First-principles data

- quadruple perovskite Mn<sub>4</sub>Cu<sub>3</sub>EuO<sub>12</sub>: r2SCAN+U Fermi-level density of states 0.34 per eV per atom
- In<sub>2</sub>Pd<sub>9</sub>Mg in P4/mmm: r²SCAN Fermi-level density of states 0.87 per eV per atom
- Ru<sub>6</sub>Ti<sub>5</sub>Zr in Immm: r²SCAN Fermi-level density of states 0.21 per eV per atom
- YNiCu in Pmma: r²SCAN Fermi-level density of states 0.68 per eV per atom